When a Zn atom (bonded to 3 O and 1 H; to 3 O without the defect; 1.71 Å from the defect) at an O vacancy holding two H (charge 0; as two H on metals; the missing O was bonded to 1 Ga and 2 Zn; nearest metals Zn at 1.7 Å, Ga at 2.2 Å, Zn at 2.6 Å, Zn at 3.3 Å and Ga at 3.7 Å) in a-InGaZnO4 at a low density of 5.53 g/cm³ is calculated with DFT-r2SCAN (remark: such values missed their lab check; a learned potential made the glass; includes a lasting rearrangement of the glass), the electric quadrupole interaction constant C_Q(⁶⁷Zn) is -10.5 MHz and the η (EFG) is 0.52.

We ran HSE06 on r²SCAN geometries on a Zn atom (bonded to 4 O; 2.64 Å from the defect) at interstitial H (charge +1; as a hydroxyl; nearest metals Ga at 2.4 Å, In at 2.6 Å, Zn at 2.6 Å, Ga at 2.8 Å and In at 3.1 Å) in amorphous In-Ga-Zn oxide (In:Ga:Zn = 3:2:1) (remark: such values missed their lab check; a learned potential made the glass) and found that its electric quadrupole interaction constant C_Q(⁶⁷Zn) is 21.2 MHz.

When a Zn atom (bonded to 4 O at 1.92 to 2.09 Å) in amorphous In-Ga-Zn-O (In:Ga:Zn = 1:1:2) (defect-free, quenched sample 5) is calculated with r²SCAN with semicore states (remark: such values missed their lab check; a learned potential made the glass; the sign means little, as η is near 1), the electric quadrupole interaction constant C_Q(⁶⁷Zn) is -14.3 MHz.

We ran DFT-r2SCAN on a Zn atom (bonded to 5 O; 3.16 Å from the defect) at an O vacancy (charge +2; the missing O was bonded to 2 In, 1 Ga and 1 Zn; nearest metals Ga at 2.0 Å, In at 2.1 Å, In at 2.5 Å, Zn at 2.6 Å and Zn at 3.2 Å) in amorphous In-Ga-Zn-O (In:Ga:Zn = 4:2:3) (remark: such values missed their lab check; a learned potential made the glass) and found that its electric quadrupole interaction constant C_Q(⁶⁷Zn) is -14.3 MHz and its η (EFG) is 0.31.

When a Zn atom (bonded to 4 O at 1.86 to 2.04 Å) in amorphous In-Ga-Zn-O (In:Ga:Zn = 1:2:1) (defect-free, quenched sample 4) is calculated with DFT-r2SCAN (remark: such values missed their lab check; a learned potential made the glass; the sign means little, as η is near 1), the electric quadrupole interaction constant C_Q(⁶⁷Zn) is 25.5 MHz and the η (EFG) is 0.91.

When a Zn atom (bonded to 4 O at 1.89 to 2.04 Å) (the lower in coupling of 2 such) in amorphous In-Zn mixed oxide with a molar In-to-Zn ratio of 1:3 (defect-free, quenched sample 3) is calculated with r²SCAN with semicore states (remark: such values missed their lab check; a learned potential made the glass), the electric quadrupole interaction constant C_Q(⁶⁷Zn) is -27.1 MHz.

We ran DFT-r2SCAN on a Zn atom (bonded to 4 O; 3.89 Å from the defect) at an O vacancy holding one H (charge +1; as H on metal; the missing O was bonded to 1 In, 1 Ga and 2 Zn; nearest metals Ga at 1.7 Å, In at 2.2 Å, Zn at 2.9 Å, Zn at 3.0 Å and Zn at 3.0 Å) in amorphous In-Ga-Zn-O (In:Ga:Zn = 3:1:2) (remark: such values missed their lab check; a learned potential made the glass; includes a lasting rearrangement of the glass) and found that its electric quadrupole interaction constant C_Q(⁶⁷Zn) is 13.5 MHz and its η (EFG) is 0.86.

We ran HSE06 on r²SCAN geometries on a Zn atom (bonded to 4 O; 1.74 Å from the defect) at an O vacancy holding two H (charge +2; as one H on metal and a hydroxyl; the missing O was bonded to 1 In and 3 Zn; nearest metals Zn at 1.7 Å, Zn at 2.2 Å, Zn at 2.2 Å, In at 2.5 Å and Zn at 3.0 Å) in amorphous In-Ga-Zn-O (In:Ga:Zn = 2:1:3) (remark: such values missed their lab check; a learned potential made the glass) and found that its electric quadrupole interaction constant C_Q(⁶⁷Zn) is 20.5 MHz.